HISS predicts that NiFe (space group R-3m) (remark: doubtful: it includes the strain energy of another functional's geometry) has an energy relative to the P42/mmc structure of 185.1 meV/atom.